At the PBEsol ΔSCF on r2SCAN+rVV10 geometries level, a surface Mo atom (bonded to 10 Mo, and to Mg of the adsorbate; 0.1 Å below the adsorbate-free surface's top heavy atom) beside intact adsorbed MgCp2 on adsorbate-free Mo (110) facet (coverage 0.89 per nm²) (remark: its lab check passed, but had no case like this; partly dissociated, with a bond stretched by over 18%) shows a Mo 3d5/2 core-level binding energy relative to E$_{F}$ (calibrated against one experimental peak) of 227.45 eV and a molybdenum 3d5/2 core-electron binding energy shift (ΔCEBE) from the same level in the substrate of -0.45 eV. At the PBEsol ΔSCF on r2SCAN geometries level, a Mo atom (bonded to 1 H at 1.81 Å and 10 Mo at 2.61 to 3.28 Å; bonded to the added H; in the electrode's outer plane) at interstitial H (1.6 Å into the monoclinic HfO2(010) from the electrode's outer plane) in a stack of Mo(110)/m-HfO$_{2}$(010)/Mo(110) stack with 5.6 extra O atoms per nm² (remark: atoms' shifts narrowly missed their lab check; one small model of the interface) shows a Fermi-level-referenced Mo 3d5/2 binding energy (calibrated with one measured line) of 227.89 eV, a Mo 3d BE shift vs. the mean BE inside the defect-free electrode of -0.29 eV, an initial-state term of the Mo 3d XPS chemical shift, measured from the mean peak position within the electrode of the model without the defect of -0.23 eV and a ΔE$_{B}$(Mo 3d), final-state component, with zero at the mean line inside the electrode of the defect-free stack of -0.06 eV. At the HSE06 ΔSCF on r2SCAN+rVV10 geometries level, a Mo atom (bonded to 2 O and 2 Cl, and to 2 C of the surface) of intact adsorbed MoO2Cl2 on unpassivated diamond (100) 2×1 with symmetric dimers (coverage 0.99 per nm²) (remark: its lab check passed, but had no case like this; partly dissociated, with a bond stretched by over 18%; its calibration, in a metal, may not carry over; less sure, as electrons probably drifted into a level that the hole pulls down; less sure for a transition metal in a compound) shows a Mo 3d5/2 core-level binding energy (CLBE, from the surface's pre-adsorption vacuum level, aligned to one measured peak) of 236.94 eV. According to LAK ΔSCF on r2SCAN geometries, a Mo atom (bonded to 1 O at 2.36 Å, 8 Mo at 2.52 to 3.05 Å and 1 La at 3.10 Å; bonded to the added La; in the electrode's outer plane) at La on Mo's site (1.6 Å into the amorphous SiO2 from the electrode's outer plane) in a stack of Mo(110)/a-SiO$_{2}$/Mo(110) stack with 1.8 extra O atoms per nm² (remark: atoms' shifts narrowly missed their lab check; one small model of the interface; the stack has a lower, rebuilt form; includes a wider rearrangement of the stack; atoms move off their sites) has a Fermi-level-referenced Mo 3d5/2 binding energy (calibrated with one measured line) of 227.60 eV and a Mo 3d BE shift vs. the mean BE inside the defect-free electrode of -0.52 eV. According to HSE06 ΔSCF on r2SCAN+rVV10 geometries, a Mo atom (in F5Mo; bonded to 5 F, and to O of the surface) of reacted MoF6 (split into F5MoO (with O from the slab, on In) and F (on In)) on fluorinated (111) face of bixbyite-structured In$_{2}$O$_{3}$ carrying 3.4 bridging fluorine atoms per square nanometer (coverage 0.56 per nm²) (remark: its lab check passed, but had no case like this; its calibration, in a metal, may not carry over; other products may be lower; less sure, as electrons probably drifted into a level that the hole pulls down; functionals disagree widely; less sure for a transition metal in a compound) has a Mo 3d5/2 core-level binding energy (CLBE, from the surface's pre-adsorption vacuum level, aligned to one measured peak) of 240.64 eV. At the RPBE ΔSCF on r2SCAN+rVV10 geometries level, a Mo atom (bonded to 8 C, and to 4 Ru of the surface) of intact adsorbed Mo(C6H6)2 on adsorbate-free Ru (0001) facet (coverage 0.99 per nm²) (remark: its lab check passed, but had no case like this; partly dissociated, with a bond stretched by over 18%; its calibration, in a metal, may not carry over; at best metastable, as a reacted form is lower; less sure for a transition metal in a compound) shows a Mo 3d5/2 core-level binding energy relative to E$_{F}$ (calibrated against one experimental peak) of 227.93 eV. According to RPBE ΔSCF on r2SCAN+rVV10 geometries, a Mo atom (in Cl4Mo; bonded to 4 Cl, and to 4 Pd of the surface) of the adsorbed product of the step MoCl5 → MoCl4* + Cl* on adsorbate-free Pd (111) facet (coverage 0.95 per nm²) (remark: its lab check passed, but had no case like this; may be in another magnetic state; its calibration, in a metal, may not carry over; the product may have lower forms; less sure for a transition metal in a compound) has a Mo 3d5/2 core-level binding energy relative to E$_{F}$ (calibrated against one experimental peak) of 228.55 eV.